Calculated properties

amorphous SiO2 with 1.4 free OH per nm², etch step (*O)3Si(OH) + H2O(g) → (*O)2Si(OH)2 + *OH (H2O breaking the Si-O back bond), at the Si that starts bonded to O at 1.62, O at 1.63, O at 1.65 and O at 1.66 Å, whose 1.66 Å bond breaks, 1.45 nm² cell by transition-state theory on rev-vdW-DF2//r2SCAN+rVV10 (remark: r2SCAN+rVV10 missed its lab check on barriers; one patch of a glass that a learned potential made; one site of one small amorphous model; the surface is metastable, as it has a lower form) -> log₁₀[r(1 Torr, 250 °C)/s⁻¹] for reaction from the gas phase (r per free site) 2.1, log₁₀[r(1 Torr, 600 °C)/s⁻¹] for reaction from the gas phase (r per free site) 2.1, log10 of the rate constant in s⁻¹ for reaction from the adsorbed state at 25 °C 1.9, log10 of the rate constant in s⁻¹ for reaction from the adsorbed state at 250 °C 6.2, log10 of the rate constant in s⁻¹ for reaction from the adsorbed state at 600 °C 8.5